crystal & symmetry & functional & DMC cohesive energy [eV per atom] & measured \\
\hline
rhombohedral RbAsF$_{6}$ & R-3 & diffusion Monte Carlo on cohesion (with LDA's fixed nodes) & 3.82 & - \\
tetragonal Be$_{3}$As$_{2}$ & I4$_{1}$/acd & diffusion Monte Carlo on cohesion (with LDA's fixed nodes) & 3.28 & - \\
zircon-type ScPO$_{4}$ & - & diffusion Monte Carlo on cohesion (with LDA's fixed nodes) & 6.25 & - \\
orthorhombic Sc$_{2}$S$_{3}$ & Immm & diffusion Monte Carlo on cohesion (with LDA's fixed nodes) & 5.51 & Sc2S3 (Fddd): cohesive energy = 5.71 eV per atom (heats of formation) \\
tetragonal KClF$_{4}$ & I4/mcm & diffusion Monte Carlo on cohesion (with LDA's fixed nodes) & 2.28 & - \\
antiperovskite Ca$_{3}$PN & Pnma & diffusion Monte Carlo on cohesion (with LDA's fixed nodes) & 3.77 & - \\
Na3ScBr6 & P21/c & diffusion Monte Carlo on cohesion (with LDA's fixed nodes) & 3.43 & - \\
trigonal Be$_{11}$C$_{4}$N$_{2}$ & P3m1 & diffusion Monte Carlo on cohesion (with LDA's fixed nodes) & 5.00 & - \\
NH4Br & P-43m & diffusion Monte Carlo on cohesion (with LDA's fixed nodes) & 3.22 & - \\
orthorhombic Y$_{2}$SeS$_{2}$ & Fddd & diffusion Monte Carlo on cohesion (with LDA's fixed nodes) & 5.74 & - \\
KBrO3 & R3m & diffusion Monte Carlo on cohesion (with LDA's fixed nodes) & 2.64 & - \\
Be6As3P & P42/nmc & diffusion Monte Carlo on cohesion (with LDA's fixed nodes) & 3.41 & - \\
orthorhombic BaSi2 & Pnma & diffusion Monte Carlo on cohesion (with LDA's fixed nodes) & 4.11 & - \\
rhombohedral La$_{2}$Al$_{3}$Br$_{15}$ & R32 & diffusion Monte Carlo on cohesion (with LDA's fixed nodes) & 3.68 & - \\
cubic Y$_{4}$C$_{3}$ & I-43d & diffusion Monte Carlo on cohesion (with LDA's fixed nodes) & 6.16 & - \\
tetragonal RbSb$_{2}$O$_{5}$F & I4$_{1}$md & diffusion Monte Carlo on cohesion (with LDA's fixed nodes) & 4.25 & - \\
orthorhombic MgB$_{2}$C$_{2}$ & Pnnm & diffusion Monte Carlo on cohesion (with LDA's fixed nodes) & 5.97 & - \\
ZrSiO4 & I41/amd & diffusion Monte Carlo on cohesion (with LDA's fixed nodes) & 7.12 & - \\
T2-MgAl$_{2}$C$_{2}$ & - & diffusion Monte Carlo on cohesion (with LDA's fixed nodes) & 4.92 & - \\
monoclinic BeB$_{7}$ & C2/m & diffusion Monte Carlo on cohesion (with LDA's fixed nodes) & 5.74 & - \\
monoclinic CsSeO$_{3}$ & P2$_{1}$/m & diffusion Monte Carlo on cohesion (with LDA's fixed nodes) & 3.54 & - \\
SbOF & P21/m & diffusion Monte Carlo on cohesion (with LDA's fixed nodes) & 3.92 & - \\
calcite-type AlBO$_{3}$ & - & diffusion Monte Carlo on cohesion (with LDA's fixed nodes) & 6.61 & - \\
monoclinic LiBeN & P2$_{1}$/c & diffusion Monte Carlo on cohesion (with LDA's fixed nodes) & 4.26 & - \\